Relaxed structures from a DFT study of In on P's site in InP (F-43m)

They can include metastable forms and reference structures, such as a clean host or a free molecule. Learned potentials proposed many of the starting structures, and made any amorphous part.

A periodic cell (In109P107, net moment 2 μB), relaxed in HSE06:
216
Lattice="0 0 17.7201 0 17.7203 0 -17.7203 0 0" pbc="T T T"
In -5.911 0.002 0.003
In -8.86 2.951 0.005
In -3.006 3.006 0.007
In -11.813 5.908 0.004
In -5.918 5.918 0.006
In -0.002 5.911 0.003
In -8.843 8.843 0.008
In -14.759 8.86 0.007
In -2.951 8.86 0.005
In -17.694 11.818 0.013
In -11.758 11.758 0.016
In -5.908 11.812 0.004
In -8.86 14.759 0.008
In -11.817 17.695 0.014
In -0.16 0.158 0.059
In -14.653 14.657 0.101
P -16.241 1.493 1.497
P -10.338 1.473 1.475
P -4.434 1.479 1.48
P -13.29 4.428 1.477
P -7.383 4.429 1.479
P -1.479 4.434 1.48
P -16.242 7.383 1.479
P -10.33 7.375 1.482
P -4.429 7.383 1.479
P -13.275 10.318 1.492
P -7.375 10.329 1.482
P -1.473 10.339 1.475
P -16.212 13.223 1.543
P -10.318 13.275 1.492
P -4.429 13.29 1.477
P -13.221 16.213 1.545
P -7.383 16.242 1.479
P -1.494 16.24 1.497
In -17.695 14.755 2.947
In -14.755 17.695 2.947
In -8.86 -0.001 2.955
In -2.971 0 2.972
In -11.814 2.948 2.953
In -5.91 2.954 2.958
In 0 2.971 2.972
In -14.763 5.908 2.955
In -8.858 5.901 2.959
In -2.954 5.91 2.958
In -11.803 8.846 2.964
In -5.901 8.858 2.959
In 0.001 8.86 2.955
In -14.752 11.762 3.005
In -8.846 11.803 2.964
In -2.948 11.814 2.953
In -11.761 14.751 3.005
In -5.908 14.763 2.955
P -13.293 1.472 4.427
P -7.385 1.478 4.431
P -1.477 1.477 4.432
P -16.238 4.44 4.441
P -10.337 4.425 4.43
P -4.431 4.431 4.429
P -13.285 7.375 4.438
P -7.381 7.381 4.432
P -1.478 7.385 4.43
P -10.33 10.33 4.437
P -4.425 10.337 4.43
P -13.275 13.275 4.448
P -7.375 13.285 4.438
P -1.472 13.293 4.427
P -16.239 16.239 4.433
P -4.441 16.238 4.441
P -16.246 10.304 4.462
P -10.304 16.246 4.463
In -11.812 -0.001 5.906
In -5.913 0.003 5.908
In -14.763 2.951 5.906
In -8.861 2.953 5.907
In -2.956 2.956 5.904
In -11.809 5.901 5.909
In -5.906 5.906 5.908
In -0.003 5.913 5.908
In -14.76 8.844 5.923
In -8.855 8.855 5.911
In -2.953 8.86 5.907
In -11.803 11.803 5.921
In -5.901 11.809 5.909
In 0.001 11.812 5.906
In -14.76 14.76 5.906
In -8.844 14.76 5.923
In -2.951 14.763 5.906
In -17.718 17.718 5.904
P -16.244 1.477 7.381
P -10.337 1.478 7.382
P -4.435 1.482 7.377
P -13.288 4.428 7.384
P -7.385 4.431 7.382
P -1.482 4.435 7.377
P -16.246 7.381 7.386
P -10.335 7.381 7.386
P -4.431 7.385 7.382
P -13.285 10.33 7.391
P -7.381 10.335 7.386
P -1.478 10.337 7.382
P -16.242 13.288 7.384
P -10.33 13.285 7.391
P -4.428 13.288 7.383
P -13.288 16.242 7.384
P -7.381 16.246 7.386
P -1.477 16.244 7.381
In -2.959 0.004 8.848
In -0.004 2.959 8.848
In -14.761 5.917 8.849
In -5.917 14.761 8.848
In -14.764 0.002 8.856
In -8.859 0.003 8.854
In -11.81 2.954 8.857
In -5.909 2.956 8.857
In -8.859 5.906 8.86
In -2.956 5.909 8.857
In -11.808 8.857 8.866
In -5.906 8.859 8.86
In -0.003 8.859 8.854
In -14.763 11.813 8.859
In -8.857 11.808 8.866
In -2.954 11.81 8.857
In -11.813 14.763 8.859
In -0.002 14.764 8.855
P -13.287 1.479 10.333
P -7.39 1.482 10.331
P -1.488 1.488 10.32
P -10.338 4.431 10.335
P -4.435 4.435 10.332
P -16.255 4.458 10.308
P -13.288 7.382 10.338
P -7.385 7.385 10.335
P -1.482 7.39 10.331
P -16.238 10.326 10.326
P -10.337 10.337 10.341
P -4.431 10.338 10.335
P -13.29 13.29 10.339
P -7.382 13.288 10.337
P -1.479 13.287 10.333
P -16.245 16.245 10.33
P -10.326 16.238 10.326
P -4.459 16.255 10.308
In -11.794 0 11.795
In -5.919 0.004 11.807
In -0.009 0.008 11.785
In -14.761 3.003 11.763
In -8.863 2.956 11.81
In -2.96 2.96 11.807
In -11.81 5.91 11.812
In -5.909 5.909 11.81
In -0.004 5.919 11.807
In -14.763 8.86 11.815
In -8.86 8.86 11.814
In -2.956 8.863 11.81
In -11.814 11.814 11.818
In -5.91 11.81 11.812
In 0 11.794 11.796
In -14.772 14.771 11.809
In -8.86 14.762 11.815
In -3.004 14.76 11.762
P -16.273 1.554 13.213
P -1.556 16.273 13.212
P -10.335 1.477 13.29
P -4.448 1.489 13.278
P -13.287 4.433 13.288
P -7.39 4.435 13.284
P -1.488 4.448 13.278
P -16.244 7.385 13.289
P -10.337 7.384 13.288
P -4.435 7.39 13.284
P -13.292 10.338 13.293
P -7.384 10.336 13.288
P -1.477 10.335 13.29
P -16.239 13.268 13.274
P -10.337 13.292 13.293
P -4.434 13.287 13.288
P -13.267 16.238 13.273
P -7.385 16.244 13.289
In -14.695 0.16 14.61
In -0.161 14.698 14.61
In -2.984 0.01 14.758
In -11.793 2.972 14.766
In -5.919 2.96 14.763
In -0.01 2.983 14.758
In -14.764 5.911 14.765
In -8.858 5.913 14.764
In -2.96 5.919 14.763
In -17.718 8.862 14.769
In -11.812 8.86 14.767
In -5.913 8.858 14.764
In -14.753 11.817 14.791
In -8.859 11.811 14.767
In -2.972 11.793 14.766
In -11.816 14.753 14.791
In -5.911 14.764 14.764
In -8.862 17.718 14.769
P -7.386 1.478 16.243
P -1.56 1.559 16.213
P -16.245 4.437 16.242
P -10.325 4.441 16.249
P -4.46 4.46 16.231
P -13.288 7.383 16.245
P -7.381 7.381 16.24
P -1.478 7.386 16.243
P -16.239 10.333 16.248
P -10.302 10.302 16.24
P -4.441 10.325 16.249
P -7.383 13.288 16.245
P -1.496 13.267 16.25
P -10.333 16.239 16.248
P -4.437 16.245 16.242
P -13.266 1.496 16.251
P -13.216 13.216 16.272
In -16.206 16.205 16.283
In -14.772 2.958 17.717
In -2.958 14.772 17.717

A periodic cell (In109P107, charge -1, net moment 1 μB), relaxed in HSE06:
216
Lattice="0 0 17.7201 0 17.7203 0 -17.7203 0 0" pbc="T T T"
In -5.9 0 0
In -0.019 0.155 0.05
In -14.78 2.958 0.02
In -8.858 2.951 0.005
In -3.002 3 0.005
In -11.811 5.913 0.006
In -5.92 5.921 0.005
In -0.006 5.908 0.006
In -8.842 8.85 0.005
In -14.766 8.866 0.002
In -2.952 8.866 0.002
In -11.768 11.765 0.005
In -5.898 11.82 0.001
In -8.862 14.761 0.005
In -11.824 17.698 0.019
In -14.664 14.703 0.064
P -10.337 1.476 1.477
P -4.438 1.483 1.486
P -13.284 4.439 1.481
P -7.385 4.433 1.481
P -1.488 4.442 1.488
P -16.244 7.385 1.478
P -10.328 7.383 1.482
P -4.433 7.39 1.478
P -13.281 10.325 1.488
P -7.374 10.338 1.478
P -1.469 10.346 1.467
P -16.217 13.246 1.521
P -10.327 13.279 1.488
P -4.413 13.303 1.463
P -7.382 16.244 1.477
P -1.484 16.282 1.49
P -16.245 1.563 1.568
P -13.227 16.224 1.552
In -2.946 11.821 2.946
In -17.71 14.776 2.924
In -5.898 14.765 2.947
In -14.762 17.718 2.947
In -8.858 0 2.954
In -11.815 2.951 2.956
In -5.912 2.955 2.958
In -0.008 3.008 3.01
In -14.765 5.913 2.957
In -8.86 5.904 2.959
In -2.96 5.917 2.957
In -11.808 8.854 2.96
In -5.904 8.864 2.956
In -0.003 8.866 2.95
In -14.767 11.781 2.985
In -8.85 11.81 2.957
In -11.768 14.761 3.002
In -2.966 17.715 2.968
P -13.287 1.478 4.438
P -7.387 1.48 4.434
P -1.487 1.485 4.441
P -10.336 4.429 4.433
P -4.435 4.434 4.432
P -13.283 7.381 4.437
P -7.382 7.384 4.431
P -1.481 7.39 4.431
P -10.33 10.334 4.433
P -4.426 10.342 4.425
P -13.281 13.278 4.442
P -7.374 13.289 4.428
P -1.47 13.299 4.422
P -16.243 16.244 4.428
P -4.445 16.243 4.445
P -16.236 4.468 4.468
P -16.247 10.311 4.456
P -10.304 16.249 4.464
In -11.811 0.002 5.911
In -5.915 0.002 5.911
In -0.001 0 5.901
In -14.764 2.955 5.911
In -8.863 2.953 5.91
In -2.963 2.956 5.911
In -11.812 5.902 5.911
In -5.909 5.907 5.909
In -0.008 5.925 5.92
In -14.763 8.849 5.917
In -8.859 8.858 5.909
In -2.958 8.864 5.903
In -11.808 11.807 5.913
In -5.904 11.811 5.903
In -0.003 11.816 5.901
In -14.766 14.765 5.9
In -8.842 14.761 5.917
In -2.952 14.765 5.901
P -16.245 1.477 7.383
P -10.336 1.479 7.39
P -4.44 1.482 7.384
P -13.286 4.429 7.39
P -7.386 4.431 7.385
P -1.485 4.436 7.382
P -16.242 7.381 7.386
P -10.335 7.381 7.386
P -4.433 7.385 7.382
P -13.283 10.329 7.385
P -7.382 10.335 7.382
P -1.481 10.336 7.377
P -16.243 13.288 7.381
P -10.328 13.284 7.383
P -4.433 13.288 7.377
P -13.29 16.242 7.383
P -7.385 16.246 7.386
P -1.479 16.244 7.381
In -0.008 8.847 8.842
In -5.92 14.761 8.846
In -8.857 0.001 8.859
In -2.96 0.001 8.852
In -11.814 2.951 8.864
In -5.913 2.954 8.864
In -0.007 2.956 8.852
In -14.764 5.912 8.855
In -8.863 5.904 8.863
In -2.961 5.906 8.861
In -11.811 8.856 8.864
In -5.909 8.858 8.86
In -14.764 11.809 8.853
In -8.86 11.808 8.862
In -2.96 11.809 8.85
In -11.81 14.761 8.852
In -0.006 14.761 8.859
In -14.771 17.717 8.861
P -13.292 1.475 10.339
P -7.389 1.478 10.34
P -1.486 1.483 10.325
P -10.339 4.427 10.34
P -4.436 4.43 10.337
P -16.256 4.451 10.316
P -13.286 7.377 10.338
P -7.386 7.381 10.336
P -1.485 7.385 10.331
P -16.236 10.299 10.299
P -10.336 10.333 10.338
P -4.434 10.335 10.333
P -13.283 13.284 10.326
P -7.384 13.285 10.334
P -1.488 13.279 10.325
P -16.248 16.24 10.335
P -10.325 16.235 10.324
P -4.464 16.25 10.304
In -5.909 0.002 11.814
In -8.867 2.949 11.817
In -14.775 2.984 11.782
In -2.958 2.952 11.814
In -11.815 5.902 11.816
In -5.913 5.903 11.813
In -0.007 5.914 11.811
In -14.764 8.856 11.812
In -8.863 8.856 11.814
In -2.962 8.856 11.811
In -11.814 11.81 11.815
In -5.911 11.808 11.812
In -0.008 11.757 11.759
In -14.779 14.746 11.806
In -8.858 14.761 11.815
In -3.002 14.762 11.767
In -11.799 17.71 11.797
In -0.025 17.707 11.804
P -16.28 1.53 13.236
P -16.243 13.199 13.203
P -1.548 16.233 13.217
P -10.343 1.473 13.294
P -4.433 1.476 13.291
P -13.293 4.427 13.292
P -7.389 4.427 13.288
P -1.485 4.441 13.285
P -16.245 7.383 13.29
P -10.336 7.377 13.288
P -4.44 7.383 13.285
P -13.287 10.329 13.289
P -7.387 10.332 13.286
P -1.486 10.327 13.282
P -10.336 13.289 13.29
P -4.437 13.281 13.284
P -13.269 16.224 13.264
P -7.384 16.242 13.291
In -14.693 0.125 14.634
In -0.016 14.721 14.606
In -2.939 -0.001 14.769
In -11.801 2.967 14.777
In -5.909 2.952 14.765
In -0.025 2.961 14.781
In -14.771 5.906 14.77
In -8.857 5.907 14.765
In -2.96 5.914 14.765
In -11.811 8.856 14.765
In -5.914 8.856 14.764
In 0 8.866 14.766
In -14.761 11.82 14.769
In -8.858 11.812 14.766
In -2.963 11.802 14.772
In -11.823 14.747 14.789
In -5.9 14.767 14.767
In -8.864 17.715 14.772
P -7.384 1.475 16.245
P -16.248 4.432 16.247
P -4.464 4.463 16.237
P -13.29 7.383 16.244
P -7.385 7.381 16.24
P -1.479 7.386 16.243
P -16.242 10.339 16.243
P -10.304 10.303 16.238
P -4.444 10.324 16.243
P -7.381 13.29 16.243
P -1.48 13.282 16.205
P -10.34 16.239 16.248
P -4.424 16.245 16.242
P -13.273 1.498 16.261
P -1.548 1.549 16.256
P -10.326 4.441 16.251
P -13.227 13.215 16.263
In -16.271 16.208 16.283
In -17.709 11.843 17.711
In -2.912 14.782 17.706

A periodic cell (In109P107, charge -2), relaxed in HSE06:
216
Lattice="0 0 17.7201 0 17.7203 0 -17.7203 0 0" pbc="T T T"
In -11.821 0 -0.001
In -2.949 2.926 0.002
In -14.728 2.993 0.004
In 0 5.899 -0.001
In -2.952 8.869 -0.001
In -5.944 11.777 0.004
In -8.851 14.769 -0.001
In -5.877 17.718 0.002
P -16.182 1.539 1.458
P -10.336 1.478 1.475
P -4.483 1.532 1.496
P -1.475 4.424 1.476
P -13.257 4.464 1.482
P -7.413 4.462 1.47
P -16.243 7.385 1.475
P -10.336 7.385 1.476
P -4.429 7.384 1.475
P -13.26 10.309 1.469
P -7.415 10.306 1.482
P -1.477 10.346 1.475
P -16.19 13.238 1.49
P -4.49 13.231 1.458
P -10.336 13.292 1.475
P -13.297 16.246 1.475
P -7.376 16.244 1.476
In -1.482 16.252 1.469
In -5.94 2.989 2.945
In -14.733 11.782 2.943
In -14.791 0.002 2.95
In -8.851 0 2.951
In -3.001 0.05 3.011
In 0 2.93 2.951
In -11.811 2.955 2.955
In -14.766 5.91 2.955
In -8.871 5.92 2.956
In -2.952 5.899 2.951
In -11.802 8.851 2.955
In -5.906 8.86 2.955
In -0.001 8.871 2.95
In -8.861 11.815 2.955
In -2.953 11.839 2.951
In -17.674 14.722 2.998
In -11.822 14.77 2.95
In -5.881 14.769 2.951
P -13.287 1.478 4.428
P -7.39 1.486 4.437
P -16.243 4.434 4.428
P -10.337 4.435 4.434
P -4.438 4.439 4.437
P -13.286 7.385 4.433
P -7.387 7.385 4.434
P -1.476 7.385 4.428
P -16.236 10.333 4.435
P -10.336 10.335 4.433
P -4.429 10.336 4.428
P -13.284 13.285 4.435
P -7.385 13.292 4.428
P -10.336 16.245 4.428
P -1.493 1.539 4.489
P -1.461 13.238 4.482
P -16.189 16.23 4.482
P -4.49 16.262 4.489
In -11.812 0.005 5.905
In 0 0.002 5.881
In -14.769 2.952 5.902
In -8.862 2.957 5.907
In -2.947 2.993 5.943
In -17.716 5.91 5.905
In -11.815 5.907 5.907
In -5.908 5.911 5.907
In -14.765 8.86 5.906
In -8.859 8.863 5.907
In -2.956 8.86 5.905
In -11.811 11.814 5.906
In -5.903 11.818 5.902
In -0.008 11.782 5.938
In -14.733 14.777 5.938
In -8.861 14.765 5.905
In -2.953 14.77 5.881
In -5.944 17.716 5.943
P -16.243 1.478 7.384
P -10.337 1.483 7.386
P -4.438 1.486 7.39
P -13.29 4.431 7.382
P -7.385 4.434 7.385
P -1.469 4.464 7.414
P -16.238 7.385 7.385
P -10.336 7.385 7.384
P -4.434 7.385 7.386
P -13.288 10.337 7.383
P -7.383 10.338 7.382
P -1.482 10.308 7.411
P -16.236 13.285 7.387
P -10.336 13.287 7.385
P -4.429 13.292 7.384
P -7.415 16.238 7.414
P -1.477 16.246 7.374
P -13.26 16.251 7.411
In -0.001 14.77 8.849
In -14.766 0.005 8.86
In -8.871 0.007 8.871
In -2.952 0 8.851
In -17.716 2.955 8.86
In -11.814 2.957 8.857
In -5.908 2.957 8.863
In -14.764 5.907 8.857
In -8.86 5.908 8.859
In -2.958 5.92 8.871
In -17.716 8.851 8.869
In -11.813 8.862 8.858
In -5.909 8.863 8.857
In -14.765 11.814 8.86
In -8.859 11.813 8.857
In -2.956 11.815 8.86
In -11.802 14.765 8.869
In -5.906 14.765 8.86
P -13.285 1.483 10.334
P -7.385 1.482 10.337
P -1.476 1.478 10.336
P -16.238 4.436 10.334
P -10.335 4.433 10.336
P -4.434 4.434 10.337
P -13.288 7.385 10.335
P -7.384 7.384 10.336
P -1.476 7.385 10.335
P -16.238 10.335 10.335
P -10.336 10.336 10.335
P -4.434 10.334 10.334
P -13.286 13.287 10.335
P -7.387 13.286 10.334
P -1.476 13.292 10.335
P -16.243 16.245 10.335
P -10.336 16.245 10.335
P -4.429 16.245 10.336
In -11.8 0.007 11.8
In -5.905 0.004 11.813
In 0 0 11.821
In -14.764 2.957 11.809
In -8.857 2.957 11.814
In -2.956 2.953 11.813
In -17.716 5.92 11.8
In -11.812 5.908 11.812
In -5.908 5.906 11.814
In -2.958 8.848 11.8
In -14.764 8.863 11.813
In -8.86 8.861 11.812
In -17.716 11.815 11.81
In -11.815 11.813 11.813
In -5.908 11.813 11.809
In -14.766 14.765 11.81
In -8.871 14.764 11.8
In -2.952 14.769 11.821
P -16.234 1.487 13.281
P -10.334 1.482 13.286
P -4.426 1.475 13.289
P -13.286 4.434 13.286
P -7.381 4.429 13.29
P -1.481 4.462 13.258
P -16.238 7.386 13.284
P -10.335 7.384 13.287
P -4.434 7.382 13.286
P -13.29 10.338 13.288
P -7.385 10.335 13.286
P -1.469 10.306 13.256
P -16.243 13.292 13.286
P -10.337 13.286 13.284
P -4.438 13.283 13.281
P -13.257 16.238 13.256
P -1.475 16.244 13.296
P -7.413 16.25 13.258
In -0.007 2.989 14.731
In -2.947 11.777 14.727
In -5.94 14.776 14.731
In -14.728 17.716 14.727
In -8.859 0.004 14.767
In -5.901 2.95 14.77
In -11.809 2.957 14.763
In -14.764 5.911 14.763
In -8.857 5.906 14.763
In -2.955 5.907 14.767
In -17.716 8.86 14.765
In -11.814 8.863 14.762
In -5.908 8.857 14.763
In -14.769 11.818 14.768
In -8.862 11.813 14.763
In -11.811 14.765 14.765
In 0 14.769 14.79
In -2.949 17.718 14.794
P -13.281 1.487 16.233
P -7.382 1.475 16.245
P -1.455 1.532 16.188
P -16.234 4.439 16.233
P -10.334 4.434 16.237
P -4.426 4.431 16.245
P -13.285 7.385 16.237
P -7.385 7.382 16.237
P -1.476 7.384 16.242
P -16.243 10.336 16.242
P -10.337 10.334 16.237
P -4.438 10.33 16.233
P -1.493 13.231 16.181
P -13.287 13.292 16.242
P -7.39 13.283 16.233
P -10.336 16.245 16.242
P -4.483 16.224 16.188
P -16.183 16.262 16.181
In -17.66 0.05 17.67
In -8.859 2.953 17.716
In -11.8 5.92 17.713
In -5.905 5.907 17.716
In -8.871 8.848 17.713
In -14.766 8.86 17.715
In -11.812 11.815 17.715
In 0 11.839 17.718
In -3.001 14.709 17.669
In -14.791 14.77 17.718
